DFT results

gaseous CoCl2(NCMe), NCMe: acetonitrile / PBE0-D3(BJ) / quartet → BS doublet spin-state energy ΔE 80.3 kJ/mol